DFT results

The P_Si-V_N associate in β-N4Si3 (charge +1, spin 1/2, on the N site with 3 Si at a mean 1.74 Å, about C1 symmetry, nucleus: N with 1 P at 1.68 Å and 2 Si at 1.75 to 1.77 Å, 1.68 Å from the atom with the most spin) was studied in r²SCAN on HSE06 geometries (remark: this charge is never the stable one; in a test radical the isotropic part was over 25% off the all-electron value), where its ¹⁴N Fermi contact hyperfine constant equals 17.3 MHz and its b(¹⁴N) in A∥ = a + 2b equals 2.42 MHz. Fe on Ga's site next to a vacancy of Ga in wurtzite GaN (space group P63mc) (charge -2, spin 3, about C1 symmetry, nucleus: N with 3 Ga at 1.92 to 1.93 Å, 3.88 Å from the atom with the most spin) was studied in DD-PBE0 on HSE06 geometries, where its ¹⁴N Fermi contact hyperfine constant equals 5.73 MHz, its b(¹⁴N) in A∥ = a + 2b equals 6.28 MHz, its ¹⁴N NQCC equals 3.92 MHz and its Voronoi atomic spin population ρ equals 0.821 electrons.